Computed values

[r²SCAN] Ta2Nb10SnC4P7 in P-6m2: work of adhesion Wad on Cu(111) (r2SCAN) = 3.57 J/m2, r2SCAN wetting ratio with Cu(111) = 1.14